Within N12, CaFeGaO4 (Cmcm) is found to have a largest local magnetic moment (spin contribution) of 3.737 Bohr magnetons.